First-principles data

Q: What does MACE-MPA-0 (machine-learned potential) give for triclinic silver gold mercury oxide AgAu3Hg2O8 (P-1)?
A: The transverse acoustic velocity vT in polycrystalline form is 1.672 km/s and the Debye temperature ΘD from the average sound velocity is 232.5 K.

Task: estimate the OFR2 result for the Ga_Al defect in cubic scandium aluminum nitride Sc6Al2N (Fm-3m) (1/8 substitution) (remark: doubtful: it includes the strain energy of another functional's geometry).
Answer: substitution energy E_sub -0.29 eV

Q: What does GGA-PBEsol give for the (010) surface plane of monoclinic sodium uranium oxide Na2UO3 (C2/m) (film 10.2 angstroms in thickness)?
A: The net spin moment is 0.32 μB per atom.

Q: What does LDA give for the (11-20) surface plane of rhombohedral titanium cobalt silicide TiCoSi4 (R-3m) (film 5.4 angstroms in thickness)?
A: The mean density of states in a window of roughly ±0.2 eV centred on EF is 0.607 states/eV per atom.

Q: What does optB88-vdW give for the (100) surface plane of tetragonal magnesium lanthanum rhodium germanide MgLaRhGe2 (I-4m2) (film 6.2 angstroms in thickness)?
A: The mean density of states in a window of roughly ±0.2 eV centred on EF is 0.732 states/eV per atom.

Task: estimate the HSE result for the neutral V_Sb defect (site 3 of 7) in triclinic indium gallium antimonide In2Ga5Sb7 (P1) (28-atom supercell, elemental reference states) (remark: doubtful: it includes the strain energy of another functional's geometry).
Answer: ΔEf 2.71 eV

Task: estimate the HSE result for tetragonal iron ruthenium silicide Fe4RuSi7 (I4/mmm) (near configuration).
Answer: mean density of states in a window of roughly ±0.4 eV centred on EF 0.126 states/eV per atom

Q: What does HSE give for the (11-20) surface plane of rhombohedral rubidium scandium telluride RbScTe2 (R-3m) (film 6.4 angstroms in thickness)?
A: The ionization energy is 4.42 eV.